gas-phase reaction e + SeCl(NCO) → NCO⁺ + SeCl + 2e; CCSD(T)//ωB97X-D3(BJ) (remark: not checked against measurements); thermochemical threshold energy at 0 K: 14.17 eV
the gas-phase reaction Al(CH2CHCH2)(N(CH3)2)2 → Al(CH2CHCH2)(N(CH3)2) + N(CH3)2; RPBE//PBE0-D3(BJ) (remark: not checked against measurements); reaction enthalpy at 298 K: 306.7 kJ/mol
hydroxylated monoclinic HfO2(-111), with 2.3 terminal OH and 2.3 bridging OH per nm², surface Hf atom (bonded to 6 O, and to O of the adsorbate; 1.8 Å below the adsorbate-free surface's top heavy atom; one of 2 alike) beside reacted tBuCOOH (split into C5H9O2 (on Hf) and H (on O)), coverage 0.76 per nm²; PBEsol ΔSCF on r²SCAN+rVV10 geometries (remark: its lab check passed, but had no case like this; its calibration, in a metal, may not carry over; other products may be lower; less sure for a transition metal in a compound); core-level Hf 4f7/2 binding energy (from the vacuum level of the adsorbate-free surface, calibrated to one measured line): 21.07 eV
slab model of the monoclinic ZrO2 (110) surface (P21/c, free-standing, 8 cation layers), with 3 × (O replaced by NH) on each face per 39 Å² cell; HSE06 on r²SCAN+rVV10 geometries (remark: not checked against measurements); surface energy (mean of both faces, relative to the crystal and free NH3 and H2O at 0 K): 2.73 J/m²; energy relative to the bulk monoclinic (P21/c) phase and free NH3 and H2O at 0 K: 820.0 meV per cation; energy change from the bare film (per O replaced by NH, taking up NH3 and giving off H2O, negative if favorable): 1.088 eV
vitreous Si2N2O, one Ar atom, at one cell's lowest site, centred 2.65 Å from the nearest atom of the undisturbed glass, closest contact Ar to N 2.79 Å; r²SCAN on r²SCAN+rVV10 geometries (remark: not checked against measurements; a learned potential made the glass; bonds of the glass change; counted from a lower form of the glass); solution energy (from the free gas, negative if bound): 0.57 eV
InGaZnO4 (P2/m), interstitial F next to interstitial F, Ga and Zn ordered in rows, charge -1, spin 1/2, about Cs symmetry, nucleus: Zn with 6 O at 2.00 to 2.29 Å, 2.24 Å from the atom with the most spin; hybrid DFT (HSE06) (remark: this charge is never the stable one; the isotropic part lacks core polarization); isotropic ⁶⁷Zn hyperfine coupling a: -21.2 MHz; axial ⁶⁷Zn hyperfine coupling b (A∥ = a + 2b): -1.56 MHz
aqueous cleavage of the B-N bond of B(NH2)(OH)-NHB(NH2)2 (a cluster model of boron nitride) by F⁻, 3 further explicit waters, etchant at 1 mol/L, associative path; LC-ωPBE-D3(BJ)/SMD//B3LYP-D4 (remark: this method missed its lab check); Gibbs energy of the product complex relative to the separated reactants (25 °C): 36.6 kJ/mol
polar orthorhombic (Pca21) Hf0.5Zr0.5O2 with uncompensated vacancies on 3.12% of the O sites, (111) film at -2% biaxial strain, one quasi-random Hf16Zr16O62 cell, single domain, axis 1 the long one and 3 along the polarization as counted from fluorite; DFT (r2SCAN) (remark: not checked against measurements); elastic constant C44: 94 GPa; elastic constant C55: 98 GPa; elastic constant C66: 138 GPa
amorphous In-Ga-Zn oxide (In:Ga:Zn = 4:2:3), Zn atom (bonded to 4 O; 3.10 Å from the defect) at an O vacancy holding one H (charge +1; as H on metal; the missing O was bonded to 3 In; nearest metals In at 2.0 Å, In at 2.2 Å, In at 2.2 Å, Ga at 3.0 Å and Zn at 3.1 Å); DFT (r2SCAN) (remark: such values missed their lab check; a learned potential made the glass); quadrupole coupling C_Q of ⁶⁷Zn: 21.2 MHz; field-gradient asymmetry η: 0.43
O(ads) on bare Cu(111), atomic adsorption, coverage 1.14 per nm²; r²SCAN+rVV10; deformation energy of the surface: 0.14 eV; interaction energy of the deformed adsorbate and surface: -4.87 eV; nonlocal dispersion term of the adsorption energy: -0.10 eV; zero-point energy change on adsorption: 0.08 eV; highest harmonic wavenumber of the adsorbate: 518 cm-1
interstitial H at the Σ3 (112)[1-10] symmetric tilt grain boundary in RhAl with the CsCl structure, one solute atom per 0.87 nm²; DFT (r2SCAN) (remark: not checked against measurements); Rice-Wang change in the work of separation per solute atom (negative if embrittling) (solute at its most stable site on either fracture surface): -0.78 eV; change in the work of separation per area (solute at its most stable site on either fracture surface): -0.14 J/m²; free-surface segregation energy from an interstitial site in bulk RhAl (negative if bound) (solute at its most stable site on either fracture surface): -1.80 eV
amorphous InGaZnO_x (In/Ga/Zn molar ratio 2/1/3), O atom (bonded to 2 In and 2 Zn; 2.65 Å from the defect) at an O vacancy holding one H (charge -1; as H on metal; the missing O was bonded to 1 In, 1 Ga and 2 Zn; nearest metals In at 1.9 Å, Ga at 1.9 Å, Zn at 2.4 Å, Zn at 2.4 Å and Zn at 3.4 Å); DFT (r2SCAN) (remark: not checked against measurements; a learned potential made the glass; it may ionize in a larger cell; metals trap two of the electrons, and in HSE06 such forms are almost never as stable as charge +1; without the cell's charged background, about 0.2 eV higher per unit of positive charge; with the core hole its sign may differ); initial-state O 1s binding-energy shift (relative to its element's mean in the defect-free film): -0.16 eV; initial-state O 1s binding-energy shift (relative to the same atom without the defect): 0.16 eV
Lu5Ir3 (P63/mcm), r2SCAN structure; LAK; mean Fermi velocity: 3.94 ×10⁵ m/s
(2×2) phase of fcc-site O on Ir(111) at 1/4 ML coverage, surface Ir atom (bonded to 9 Ir, and to N of the adsorbate; 1.2 Å below the adsorbate-free surface's top heavy atom) beside intact adsorbed NH3, coverage 0.98 per nm²; PBEsol ΔSCF on r²SCAN+rVV10 geometries; core-level Ir 4f7/2 binding energy (from the Fermi level, calibrated to one measured line): 60.57 eV; core-level Ir 4f7/2 binding-energy shift (relative to the substrate's own line): -0.23 eV
SiC (P63mc), single Shockley stacking fault (3,1) on (0001), 4H polytype, Zhdanov numbers counted towards the Si face, with 10×10²⁰ free electrons per cm³; DFT (r2SCAN); expansion normal to the fault: -0.004 Å
gas-phase reaction BiCl2(SH) → BiCl2 + SH; PBE0-D3(BJ) (remark: not checked against measurements); bond dissociation enthalpy at 298 K: 227.5 kJ/mol; reaction entropy at 298 K and 1 bar: 142 J/(mol K)
La,Nb co-doped antipolar orthorhombic Pbca HfO2 with 3.12% La and 3.12% Nb on the cation sites, stress-free, one quasi-random Hf30LaNbO64 cell; DFT (r2SCAN) (remark: not checked against measurements); energy relative to the polar Pca21 phase: -15.6 meV per formula unit
1T-CoTe2, r2SCAN structure; r²SCAN+SOC (remark: without dispersion, so weakly bound layers or chains may lie too far apart); ballistic conductance per area (across the (0001) plane): 0.307 ×10¹⁵ S/m²; ballistic conductance per area (across the (10-10) plane): 0.516 ×10¹⁵ S/m²; ballistic conductance per area (across the (11-20) plane): 0.523 ×10¹⁵ S/m²; ballistic conductance per area (across the (10-11) plane): 0.459 ×10¹⁵ S/m²
adsorbate-free W(100), one impact of a neutral 15 eV He atom, incident along the normal, on a line that passes 1.46 Å from W at the top and 1.59 Å from W at the top, slab at 0 K, at the moment of the greatest force on the projectile; r²SCAN molecular dynamics (remark: one trajectory, not a mean); force on the projectile: 33.8 eV/Å; distance from the projectile to the nearest W atom: 1.21 Å; depth of the projectile (below the host's highest atom, negative above it): 0.65 Å; kinetic energy of the projectile: 1.40 eV
Ru (P63/mmc), substitutional Ti; DFT (r2SCAN) (remark: not checked against measurements); solution energy (against bulk Ti): -1.18 eV
an isolated pair of neutral Ar and Bi atoms, lowest electronic state found; scalar-relativistic r²SCAN; highest occupied orbital energy (1.3 Å apart): -3.37 eV; highest occupied orbital energy (1.4 Å apart): -3.35 eV; highest occupied orbital energy (1.5 Å apart): -3.35 eV; highest occupied orbital energy (1.6 Å apart): -3.37 eV; highest occupied orbital energy (1.8 Å apart): -3.46 eV; highest occupied orbital energy (2 Å apart): -3.57 eV
CH2Br + F⁻ channel of DEA to gaseous CH2FBr; r²SCAN-D4//ωB97X-D3(BJ) (remark: not checked against measurements); thermochemical threshold energy at 0 K: 1.24 eV
(101)-oriented α-cristobalite SiO2 with surface fluorine at an areal density of 4.9 × 10¹⁴ cm⁻², recoil ejection of SiF from the surface, kick along the outward normal to the group SiF as a whole, which has 3 Si-O bonds to the surface and whose Si lies 1.45 Å below the highest atom, 1.63 nm² cell at 0 K, one trajectory after a recoil of 24.24 eV; r²SCAN molecular dynamics; greatest force pulling the SiF back: 12.26 eV/Å; rise of the SiF at the greatest force: 1.02 Å; angle of its flight from the normal (as the SiF comes clear): 28 degrees; kinetic energy of its lateral motion (as the SiF comes clear): 0.72 eV; kinetic energy of its rotation and vibration (as the SiF comes clear): 1.42 eV; kinetic energy of the slab (as the SiF comes clear): 2.42 eV
SiCl2* → SiCl* + Cl* on the Ni/Si-terminated NiSi(010) surface (lattice parameters b < a < c); harmonic transition-state theory on RPBE//rev-vdW-DF2 (remark: the surface itself rearranges); log10 of the forward rate constant in s⁻¹ (200 °C): 8.1; log10 of the forward rate constant in s⁻¹ (300 °C): 8.9; log10 of the forward rate constant in s⁻¹ (400 °C): 9.4; log10 of the backward rate constant in s⁻¹ (300 °C, per site at unit coverages): 4.9; log10 of the reaction probability per collision from the gas (300 °C): 0.0
isolated neutral Ni–Cs atom pair, lowest electronic state found, classical scattering by the repulsive part of the potential, by centre-of-mass energy; scalar-relativistic LDA (remark: not checked against measurements); momentum-transfer cross section (at 100 eV): 4.20 Å²; momentum-transfer cross section (at 300 eV): 2.75 Å²; momentum-transfer cross section (at 1000 eV): 1.56 Å²; momentum-transfer cross section (at 3000 eV): 0.825 Å²
amorphous Al2O3 film surface with an areal OH density of 7.2/nm², reaction Mo(CO)6 → Mo(CO)5* + CO at a full inhibitor layer of bis(dimethylamino)dimethylsilane (bound by SiMe2(NMe2)2 + H* → SiC4H12N* + C2H7N; 1.8 per nm²), less one molecule per cell,, 1.11 nm² cell; r²SCAN+rVV10 (remark: an unconfirmed saddle; one patch of a glass that a learned potential made; the slab has a lower form); reacting Mo-O distance at the transition state: 2.66 Å; reacting Mo-C distance at the transition state: 2.62 Å
isolated neutral Mg–Bi atom pair, lowest electronic state found, head-on collision, by centre-of-mass energy; scalar-relativistic ωB97M-V (remark: not checked against measurements); distance of closest approach (at 300 eV): 0.818 Å; distance of closest approach (at 1000 eV): 0.570 Å; distance of closest approach (at 3000 eV): 0.3941 Å
Si (Fd-3m), primary knock-on silicon atom, bonded to 4 Si, 144-atom cell at 0 K, kicked about 3° off [210], 38° from pointing at a bonded neighbour, on a line that passes 1.4 Å from the Si atom 3.6 Å ahead, one trajectory after a recoil of 17.2 eV; PBEsol on r²SCAN geometries (remark: not checked against measurements); potential energy over the perfect crystal's (at the trajectory's highest frame): 12.47 eV
GeF⁺ + Br + 2e⁻ channel in electron ionization of gaseous GeFBr; B2GP-PLYP-D3(BJ)//ωB97X-D3(BJ) (remark: not checked against measurements); thermochemical threshold energy at 0 K: 11.07 eV
gaseous Ti(NMe2)(OH), name: (dimethylamido)(hydroxo)titanium; PBE0-D3(BJ)//ωB97X-D3(BJ) (remark: the singlet is spin-contaminated, so the true gap is probably about twice this); electronic energy of the singlet relative to the triplet: 0.38 eV
the gas-phase reaction Zr(N(CH3)2)4 + SiH3NHSiH3 → Zr(N(SiH3)2)(N(CH3)2)3 + HN(CH3)2, second reactant: a molecular model of an imide bridge; surface modeled: silicon nitride; transition-state theory with Eckart tunneling on ωB97M-V//ωB97X-D3(BJ) (remark: not checked against measurements; overstated, as the saddle lies below the reactants); log10 of the rate constant in cm³ molecule⁻¹ s⁻¹ (100 °C, high-pressure limit): -16.1; log10 of the rate constant in cm³ molecule⁻¹ s⁻¹ (200 °C, high-pressure limit): -16.1; log10 of the rate constant in cm³ molecule⁻¹ s⁻¹ (300 °C, high-pressure limit): -16.0; log10 of the rate constant in cm³ molecule⁻¹ s⁻¹ (400 °C, high-pressure limit): -15.9
Ge–Si oxidation by HO2⁻(aq) in SiGe modeled as the Ge(GeH3)2(OH)-SiH3 cluster, 3 further explicit waters, etchant at 1 mol/L, multistep oxidation; r²SCAN-D4/SMD//B3LYP-D4 (remark: this method missed its lab check; a lower path may exist; ωB97M-V's barriers for Ge and SiGe are far above those from measured etch rates); Gibbs energy barrier at 25 °C (largest rise from the reactants or any minimum reached first): 23.3 kJ/mol; log10 of the Eyring rate per bond in s⁻¹ (25 °C, 1 mol/L of etchant): 8.7